Simulation summary

DFT-HSE06 gives a palladium atom occupying a tantalum lattice site in orthorhombic tantalum(V) nitride (4c Wyckoff site, 6 N neighbors, mean distance 2.08 Å) a distance between Pd and its nearest neighbor N in the -3 charge state of 1.95 angstrom and a Pd dopant offset from the lattice site at q = -3 of 0.24 angstrom.